Calculated properties

compound	space group	method	longitudinal wave velocity of the polycrystalline aggregate [km s⁻¹]	transverse wave speed c_T in a polycrystalline solid [km s⁻¹]	Debye characteristic temperature from elastic data [K]	measured
AlScO3	R3c, No. 161	PBEsol	8.947	5.025	779.6	AlScO3 (perovskite, Pnma): longitudinal speed of sound 10.08 km/s (isotropic aggregate value), transverse speed of sound 5.72 km/s (isotropic aggregate value)